RPBE//r2SCAN+rVV10 run on Ge(001)-2x1:H, reaction H(g) + H* → H2(g) (abstraction by a radical) at a surface Sn atom next to Ge, 2.56 nm² surface cell (remark: not checked against measurements) finished: energy of the separated products relative to the separated reactants = -1.96 eV, product-complex energy relative to the separated reactants (products adsorbed, not yet desorbed) = -1.96 eV, product desorption energy = 0.00 eV
hybrid DFT (HSE06) run on an O vacancy in amorphous SnO2, mean over sites (remark: a learned potential made the glass; not checked against measurements) finished: lowest single-hop barrier, charge +2, vacancy moving = 0.79 eV
rev-vdW-DF2 run on δ-Ni2Si(100) slab in which one Si atom 3.1 Å below the Ni-terminated surface is replaced by Rh, axis convention b < a < c (remark: this method missed its lab check on pure metals; a whole plane shifted sideways, so it may depend on the slab's size) finished: ΔE_seg (this site minus the equivalent site at 3.5 Å depth) = -0.02 eV
r2SCAN ΔSCF on r2SCAN+rVV10 geometries run on AlN(0001) slab with three F adatoms per four first-layer Al atoms, surface Al atom (bonded to F and 3 N; 1.7 Å below the adsorbate-free surface's top heavy atom) beside intact adsorbed EtSH, θ = 1.00 nm⁻² (remark: its lab check passed, but had no case like this; the slab has an unscreened polarization field; the slab's own field lowers the top's lines by roughly 0.55 eV against the substrate's; a bond of the surface opens) finished: aluminum 2p3/2 core-electron binding energy shift (ΔCEBE) from the same level in the substrate = -0.41 eV, initial-state component of the Al 2p3/2 binding energy shift with respect to the substrate line = -0.81 eV
hybrid DFT (HSE06) run on O interstitial near the amorphous Al2O3/amorphous InGaZn4O7 interface, distance to interface 1 = 4.4 Å, in a-Al2O3, CN(Al) = 3 at q = +2, CN(Al) = 4 at q = -2 (remark: one site in one model; the defect moves or rebonds away from this site) finished: net spin moment of the cell at charge 0 = 0.00 μB, nearest-neighbor distance of the O atom, to Al, charge state 0 = 1.759 Å, net atomic charge on the O atom from IAO population analysis, charge state 0 = -0.89 e
RPBE ΔSCF on r2SCAN+rVV10 geometries run on bare Pnma-NiSi(010) (shortest cell edge along b), O atom (bonded to C and Ti, and to Ni of the surface) of intact adsorbed Ti(OiPr)4, θ = 0.44 nm⁻² (remark: not checked against measurements; the thin slab distorts; the surface is metastable, as it has a lower form; partly dissociated, with a bond stretched by over 18%) finished: core-level O 1s binding-energy shift (relative to O bonded to C and Ti in gaseous Ti(OiPr)4, after adding the adsorbate-free surface's work function) = -0.26 eV
hybrid DFT (HSE06) run on Si2N2O in Cmc21, B on Si's site next to P on Si's site, charge -1, spin 1/2, about C1 symmetry, nucleus: P with 1 O at 1.65 Å and 3 N at 1.68 to 1.74 Å, part of the defect and with the most spin (remark: this charge is never the stable one; the isotropic part lacks core polarization) finished: ³¹P principal hyperfine coupling constant (smallest in magnitude) = 1484 MHz, ³¹P hyperfine parameter A_yy (principal value of intermediate magnitude) = 1491 MHz, strongest principal phosphorus-31 hyperfine coupling = 1855 MHz
DFT (r2SCAN) run on amorphous Ta36Si14N50 with one added Au atom, inserted into the largest voids, then relaxed, average over sites (remark: this method missed its lab check; a learned potential made the glass; the glass settled further at some sites; other atoms move most in some hops; an estimate, as the glass settled further at some sites; single hops understate the barrier to diffusion) finished: E_sol at the saddle point of the easiest hop, referenced to bulk Au = 2.94 eV
HSE06-D3(BJ)//r2SCAN+rVV10 with a CCSD(T) cluster correction run on β-Si3N4(0001) with 6.0 OH and 6.0 NH per nm², etch step (*N)Si(OH)3 + H2O(g) → *NH + Si(OH)4(g) (H2O breaking the last Si-N back bond, with a neighbouring group of the surface as the proton's relay; once the site has reacted with 2 H2O), 1.50 nm² cell (remark: not checked against measurements; the reference surface relaxed to a lower form; the surface is metastable, as it has a lower form) finished: pre-reaction adsorption energy (negative = favorable) = -0.59 eV, ΔE_rxn with reactants and products at infinite separation = 0.33 eV, adsorbed product complex energy with respect to the isolated reactants = -0.70 eV
DFT (r2SCAN) run on amorphous Ga2O3, Ga atom (bonded to 4 O; 3.28 Å from the defect) at an O vacancy holding one H (charge -1; as H on metal; the missing O was bonded to 3 Ga; nearest metals Ga at 1.5 Å, Ga at 1.8 Å, Ga at 2.2 Å, Ga at 3.3 Å and Ga at 3.4 Å) (remark: such values missed their lab check; a learned potential made the glass; metals trap two of the electrons) finished: C_Q (e²qQ/h) of ⁷¹Ga = -25.2 MHz, η (EFG) = 0.29
DFT (r2SCAN) run on wurtzite GaN in P63mc, no. 186, Sn–Li complex (Sn_{Ga}–Li_{Ga}), ground-state configuration in each charge state (remark: not checked against measurements) finished: relaxation volume of the defect with charge -1, electron chemical potential at the VBM = 6.8 Å³, relaxation volume in charge state -1 with the Fermi level at the conduction band minimum = 1.1 Å³, formation energy shift per percent of tensile biaxial (001) strain, q = -1, at E_F = E_V = -131 meV/%, strain derivative of the defect formation energy for uniaxial stress along [100] (tensile strain positive), charge state -1, E_F at the VBM, minimum over defect orientations = -45 meV/%, max ∂E_form/∂ε for [100] uniaxial stress, tension positive, maximum taken over orientations, charge state q = -1, ε_F = VBM = -43 meV/%
HSE06//r2SCAN+rVV10 run on initially bare hexagonal La2O3(0001) after adsorption of 11.6 HCl per nm², removal of one surface atom as LaCl3(g), 1.20 nm² surface cell (remark: not checked against measurements; a rebuilt layer, which a real surface needn't reach; an upper bound) finished: energy required for removal at the least strongly held site found, any ligands being taken from the surface = 3.14 eV
r2SCAN+rVV10 run on C-doped 2H-MoTe2 (P63/mmc) with 2.08% of Te sites substituted (5.4×10²⁰ cm⁻³), 3D bulk layered phase, charge-neutral ordered dopants, undoped r2SCAN+rVV10 cell, 3m dopant site (remark: not checked against measurements) finished: average C nearest-neighbor distance = 2.195 Å, d_min(C–NN) = 2.033 Å, length of the longest bond between carbon and its nearest neighbours = 2.680 Å, distance of C from the ideal lattice position = 1.16 Å, average first-nearest-neighbor (1NN) distance at the host site prior to substitution = 2.722 Å
r2SCAN+rVV10//rev-vdW-DF2 run on the reaction CH2N(CH2)CH2CH2N* → CH2N(CH)CH2CH2N* + H* on Co/Si-terminated CoSi2(110) (remark: not checked against measurements) finished: reaction energy with each species adsorbed separately = 0.00 eV
DFT (r2SCAN) run on a-In-Ga-O (cation ratio In:Ga = 1:2), O atom (bonded to 3 Ga at 1.86 to 1.95 Å), quenched, defect-free, sample ID 6 (remark: such values missed their lab check; a learned potential made the glass) finished: C_Q(¹⁷O) = 5.89 MHz, η (EFG) = 0.21
HSE06 ΔSCF on r2SCAN+rVV10 geometries run on hydroxylated monoclinic ZrO2(001) surface (7.5 bridging OH/nm²), surface O atom (bonded to H and 2 Zr, and to Al of the adsorbate; 0.1 Å above the adsorbate-free surface's top heavy atom) beside the adsorbed product of the step O-H* + AlCl3 → O-AlCl2* + HCl, θ = 0.93 nm⁻² (remark: its lab check passed, but had no case like this; the product may have lower forms) finished: E_B(O 1s) (adsorbate-free surface E_vac = 0, calibrated to one experimental line) = 537.20 eV, oxygen 1s core-electron binding energy shift (ΔCEBE) from the same level in the substrate = 2.15 eV
ωB97X-D3(BJ) run on RuOF4 + SiH2Cl2 → Ru(SiH2ClO)ClF4 (addition, gas phase) (remark: spin-contaminated; a species has a lower, rearranged form) finished: Si–Cl distance in the product (broken bond) = 3.50 Å, MBO of the broken Si–Cl bond in the product = 0.00, Ru–Cl internuclear separation for the product's new bond = 2.42 Å, Mayer bond order of the new Ru-Cl bond in the product = 0.63, Si–O internuclear separation for the product's new bond = 1.61 Å, Mayer bond order of the new Si-O bond in the product = 1.22
G0W0@ωB97X-D3(BJ)//ωB97X-D3(BJ) run on gaseous SbMe2(NiPr2), name: (diisopropylamido)dimethylantimony (remark: not checked against measurements) finished: IE of occupied level 20, numbered from the top with degenerate levels merged = 27.3 eV
HSE06 ΔSCF on r2SCAN geometries run on a-Ga-Zn-O (cation ratio Ga:Zn = 1:1), random atom, non-defective (remark: not checked against measurements; a learned potential made the glass) finished: mean Ga 2p core-level binding-energy shift over 16 sites (relative to the Ga mean in the defect-free film) = -0.02 eV, lowest Ga 2p core-level shift among 16 sites, relative to the mean Ga 2p binding energy of the defect-free film = -0.40 eV, Ga 2p BE shift vs. the defect-free film's Ga mean (highest of 16 sites) = 0.39 eV, intersite spread in the chemical shift of the Ga 2p photoelectron binding energy (1σ, 16 sites) = 0.22 eV, avg. ΔBE(Ga 2p) (13 sites bonded to 4 O, vs. mean Ga BE of the defect-free film) = 0.00 eV, avg. ΔBE(Ga 2p) (3 sites bonded to 5 O, vs. mean Ga BE of the defect-free film) = -0.12 eV
HISS run on interstitial oxygen in low-density amorphous InGaZnO4 (5.53 g/cm³), at a site where it rests at charge 0 as a peroxide ion, with O bonded to Zn at 1.89 Å, In at 2.10 Å, and O bonded to Ga at 1.88 Å, Zn at 2.13 Å (remark: a learned potential made the glass; not checked against measurements, and a related check on crystals missed; a single hole may be bound too weakly; one site in one model) finished: effective two-electron correlation energy (U_eff) = -0.94 eV
r2SCAN+rVV10 run on SiO2 (amorphous, free surface OH: 1.4 nm⁻²), etch step (*O)SiF3 + HF(g) + NH3(g) → *OH + NH3(g) + SiF4(g) (HF breaking the last Si-O back bond, with NH3 as the proton's relay; once the site has reacted with 2 HF), initial d(Si-F) = 1.56, 1.57, 1.58 Å and d(Si-O) = 1.59 Å at the reacting Si, 1.59 Å bond broken, cell area 1.45 nm² (remark: one patch of a glass that a learned potential made; one site of one small amorphous model; the surface is metastable, as it has a lower form) finished: newly formed O–H bond distance in the product state = 0.96 Å
DD-PBE0 on HSE06 geometries run on HfZrO4 in Pc, no. 7, O–W complex (O_{i}–W_{Hf}), polar orthorhombic phase, Hf and Zr in alternate (001) planes, charge +1, spin 1/2, about C1 symmetry, nucleus: O with 1 W at 1.91 Å, 1 O at 1.97 Å, 1 Hf at 2.18 Å and 1 Zr at 2.46 Å, part of the defect, 1.97 Å from the atom with the most spin (remark: this charge is never the stable one; the sign means little, as η is near 1) finished: oxygen-17 quadrupole coupling constant (QCC) = 4.25 MHz
DFT (r2SCAN) run on a-InGaZnO (In:Ga:Zn = 1:3:2), Ga atom (bonded to 4 O; 3.66 Å from the defect) at an O vacancy (charge 0; the missing O was bonded to 3 Ga; nearest metals Ga at 1.6 Å, Ga at 2.5 Å, Zn at 2.6 Å, Ga at 2.6 Å and Ga at 3.3 Å) (remark: not checked against measurements; a learned potential made the glass; with the core hole its sign may differ) finished: initial-state contribution to the Ga 1s binding energy shift from the average over Ga atoms in the defect-free film = -0.11 eV, Ga 1s binding energy shift without final-state effects, relative to the same atom in the absence of the defect = -0.38 eV
r2SCAN+rVV10 run on clean Ru(0001) surface, band of the rock of CH3 bonded to Ru and Si (mixed with the rock of CH3 bonded to Si; the 3rd highest in wavenumber of 3 such; 3 modes per cell) at the reacting site after the step SiHMe3 → SiMe3* + H*, cell area 1.0 nm² (remark: such values missed their lab check in r2SCAN+rVV10; the product may have lower forms) finished: harmonic freq. (intensity-weighted avg.) = 711 cm^-1, harmonic frequency of the deuterated isotopologue (D replacing H) = 521 cm^-1
PBEsol on HSE06 geometries run on rutile TiO2, Ni replacing Ti, charge -1, spin 1/2, about C2h symmetry, nucleus: Ni with 6 O at 1.91 to 2.05 Å, part of the defect and with the most spin (remark: transition-metal guests' couplings missed their lab check; the orbital term is left out, and may be large) finished: ⁶¹Ni anisotropic hyperfine interaction constant b (A_∥ = a + 2b) = -64.1 MHz
rev-vdW-DF2 run on reaction Al(N(CH3)2)* → Al* + N(CH3)2* on Al/Rh-terminated RhAl(110) precovered with 4.0 Cl per nm², surface cell area 1.01 nm² (remark: this method missed its lab check on clean surfaces' barriers; the barrier may be too high, as the path starts above the reactants' lowest state; the layer rearranges into a higher form than its reference, and a lower one may exist) finished: E_a from the adsorbed reactant = 1.62 eV, change in apparent activation energy relative to the clean surface, both measured from the gas phase = 0.50 eV
r2SCAN ΔSCF on HSE06 geometries run on amorphous Al2O3 on amorphous InGaZnO4, Al atom (bonded to 4 O at 1.70 to 1.84 Å; 3.0 Å from the defect's centre; 1.9 Å into the amorphous Al2O3 from the interface) at an O vacancy with added S (charge +2; 0.7 Å into the amorphous InGaZnO4 from the interface) in a stack (remark: atoms' shifts narrowly missed their lab check; one small model of the interface; includes a wider rearrangement of the stack; atoms move off their sites; the frozen core made Al's shifts 12% off in test molecules) finished: change in the same atom's Al 2p binding energy on introducing the defect = 0.51 eV
DFT (r2SCAN) run on tetragonal Ta4N5 in I4/m, no. 87, migration of the B interstitial, migration saddle of highest energy along [001], B surrounded by 1 N, off-site N host atoms finished: minimum B-N distance = 1.27 Å, distance from B to the nearest ideal N lattice site (vacant) = 0.62 Å, boron hopping distance = 1.28 Å
ωB97X-D3(BJ) run on transition state of the gas-phase protolysis Si(CH3)2(N(CH3)2)(OH) + H2O → Si(CH3)(N(CH3)2)(OH)2 + CH4, singlet reaction channel finished: length of the developing hydrogen–carbon bond = 1.37 Å, Mayer bond index for the forming H-C bond = 0.44
DFT (PBEsol) run on tetragonal P42/nmc Hf0.5Zr0.5O2 with Sr and Ta substituting 6.25% and 12.5% of the cations, respectively, fully relaxed Hf13Zr13Ta4Sr2O64 supercell, one special quasi-random structure (remark: the same calculation in r2SCAN+rVV10 missed its lab check; the tetragonal cell is distorted, and is tetragonal only on average) finished: direction-averaged clamped-strain static permittivity = 32.1, lowest principal static dielectric constant at constant strain = 27.8, middle eigenvalue of the static dielectric tensor at fixed strain = 32.2, highest principal static relative permittivity at constant strain = 36.4
rev-vdW-DF2//r2SCAN+rVV10 run on EtSH adsorbed on fluorinated bixbyite Y2O3(111), with 9.3 F per nm², molecularly adsorbed at 0.52 per nm² (remark: not checked against measurements; one of several forms of this termination) finished: E_slab+ads − E_slab − E_ads,free = -0.64 eV
DD-PBE0 on HSE06 geometries run on baddeleyite-type HfO2, Si–Nb complex (Si_{Hf}–Nb_{Hf}), charge -1, spin 1, about C1 symmetry, nucleus: Hf with 7 O at 2.05 to 2.27 Å, 3.46 Å from the atom with the most spin finished: ∫(ρ↑ − ρ↓) dV over the atom's Voronoi cell = 0.006 electrons